Calculated properties

Crystal  Symmetry  Case  Method  Seebeck coefficient with 10¹⁹ electrons per cm³ at 600 K by AMSET [μV/K]  Peak power factor with electrons at 600 K by AMSET [μW/(cm K²)]  Peak power factor with electrons at 600 K by AMSET along the best axis [μW/(cm K²)]  Ratio of the best axis's peak power factor with electrons at 600 K by AMSET to the worst axis's at that doping  Peak figure of merit with electrons at 600 K for an assumed lattice
AuAlTe2  Ibam  temperature: 600, bands: hse06, carriers: electrons, doping: 19  AMSET without the carriers' screening of phonons (r2SCAN's bands fitted to HSE06's, with spin-orbit coupling)  -228  12.7  15.8  1.9  0.55